Simulation summary

We ran r2SCAN on r2SCAN+rVV10 geometries on a surface Ni atom (bonded to H and 4 Si, and to B of the adsorbate; 0.2 Å above the adsorbate-free surface's top heavy atom) beside intact adsorbed BH3 on clean NiSi(010) (Pnma setting, b the shortest axis) (coverage 0.89 per nm²) (remark: the thin slab distorts; the surface is metastable, as it has a lower form) and found that its Ni Bader charge (ground state) is -0.34 e and its Bader charge of Ni with the core hole (hole charge included) is 0.02 e.
We ran r²SCAN on an extra Ni atom in organosilicate glass (SiCOH) with CH₂ as a quarter of its bridges (charge -1, mean over cells' lowest sites) (remark: the glass is a bond-switching model) and found that its Ni Bader charge is 0.35 e and its net magnetic moment (spin) is 1 μB.